First-principles data

* MgZn4S3Se2 (space group R3m), -2.4% biaxial strain in the (0001) plane, other dimensions held: PET-MAD-S 1.6+D3(BJ) (machine-learned potential) energy relative to the unstrained cell 12.82 meV/atom, mean in-plane stress, positive in tension -4.260 GPa
* rhombohedral Fe$_2$ScIn$_3$S$_8$ (space group R$\bar{3}$m, no. 166), (0001) plane strained biaxially by -0.75%: SevenNet-l3i5 (machine-learned potential) energy relative to the unstrained cell 0.787 meV/atom, mean in-plane stress, positive in tension -0.787 GPa
* PbSe (space group Cmcm), +2.4% uniaxial strain along [100]: r2SCAN+rVV10 energy relative to the unstrained cell 2.756 meV/atom, uniaxial stress, positive in tension 1.304 GPa
* rhombohedral Mg$_6$ZnO$_7$ (space group R$\bar{3}$m, no. 166), (0001) plane strained biaxially by +1.2%: PET-MAD-S 1.6+D3(BJ) (machine-learned potential) energy relative to the unstrained cell 3.322 meV/atom, mean in-plane stress, positive in tension 4.673 GPa